GGA-PBE gives Au1 Ga1 Hf1 (space group P6̄m2) a lattice parameter along the a axis of 4.481 angstrom, a c-axis lattice parameter of 6.310 angstrom, a mass per unit volume of 13.48 g cm⁻³, a mean nearest-neighbour (NN) spacing of 2.724 angstrom and a closest atom–atom distance of 2.592 angstrom.
GGA-PBE predicts that the (010) surface of SnGeSb2Te5 (space group Cm) (6.2 Å film) has a calculated VBM–CBM gap of 0.81 eV.
MACE-MPA-0 (machine-learned potential) predicts that Al6 As3 N2 P1 (space group P31m) has a bulk elastic modulus of 95 GPa.
GGA-PBEsol gives a neutral arsenic-on-aluminum antisite defect (As_Al) (next to 1 As and 3 Sb) in ordered AlAs₀.₅Sb₀.₂₅P₀.₂₅ (space group R3m) (32-atom host supercell, chemical potentials taken from the elemental phases) (remark: doubtful: it includes the strain energy of another functional's geometry) an E_form of 1.49 eV.